DFT results

The reaction Si-O + H2 → Si-H + H-O of one molecule with one Si-O bond in amorphous Hf2Si2O5N2 (at one 1.63 Å bond picked as typical, with the attacked Si bonded to 1 O and 3 N, and the leaving O to 2 Si at an angle of 132° to the bond) was studied in r²SCAN+rVV10 (remark: a learned potential made the glass; the highest of 2 saddles; rough, as the saddle's unstable mode wasn't resolved; the attacked bond doesn't fully break; a higher saddle may lie on the way; the search may have missed a lower form), where its zero-point correction to the transition-state energy (relative to the free gas and the empty glass) equals 0.25 eV. Within r²SCAN+rVV10, the reaction Se-Se + HCl → Se-Cl + H-Se of one molecule with one Se-Se bond in GeSe$_2$ (amorphous) (at one 2.35 Å bond picked as typical, with the attacked Se bonded to 1 Se and 1 Ge, and the leaving Se to 1 Se and 1 Ge at an angle of 99° to the bond) (remark: a learned potential made the glass; other bonds change too; rough, as the saddle's unstable mode wasn't resolved) is found to have a zero-point correction to the transition-state energy (relative to the free gas and the empty glass) of -0.01 eV. The reaction Hf-O + NH3 → Hf-NH2 + H-O of one molecule with one Hf-O bond in La$_2$Hf$_2$O$_7$ (amorphous) (at one 1.99 Å bond picked for a low product, with the attacked Hf bonded to 5 O, and the leaving O to 2 Hf and 2 La at angles of 95°, 124° and 127° to the bond) was studied in r²SCAN+rVV10 (remark: a learned potential made the glass; other bonds change too; the attacked bond doesn't fully break; a higher saddle may lie on the way), where its zero-point correction to the transition-state energy (relative to the free gas and the empty glass) equals 0.00 eV. Within r²SCAN+rVV10, the reaction O-H* + Cr(acac)3 → O-Cr(acac)2* + Hacac (first ligand exchange) on α-cristobalite SiO2(101) with 4.9 single silanols per nm² (1.63 nm² cell) (remark: a structure isn't fully relaxed; the saddle may be that of another motion) is found to have a zero-point correction to the transition-state energy (relative to the separated reactants) of -0.02 eV.